HSE06+D3(BJ) gives the neutral O interstitial (O<sub>i</sub>) in trigonal Ti<sub>3</sub>S<sub>5</sub>Te (P3m1) (36-atom cell) a density of states within about 0.4 eV of the Fermi level of 0.229 states/eV per atom.
r2SCAN-L predicts that Pt replacing Pd (Pt<sub>Pd</sub>) in hexagonal PdLaP (P6<sub>3</sub>/mmc) (1 in 8) (remark: doubtful) has a density of states within about 0.4 eV of the Fermi level of 0.347 states/eV per atom.